[r2SCAN, harmonic] Ca3Al2O6 (R-3): r2SCAN frequency of the lowest optical mode at Γ (negative values denote imaginary frequencies) = -129 cm-1, highest Γ-point phonon frequency without LO-TO splitting (r2SCAN) = 910 cm-1, minimum r2SCAN phonon frequency at cell-doubling zone-boundary points (negative if imaginary) = -149 cm-1, r2SCAN most negative phonon frequency (0 if no imaginary modes) = -149 cm-1, highest phonon frequency calculated with r2SCAN = 946 cm-1
[HSE06 with spin-orbit coupling where it matters, at 300 K] Cd2CuGaTe4 (I-4, tetragonal), carriers: holes: HSE06 density-of-states hole mass mdh = 0.69 m0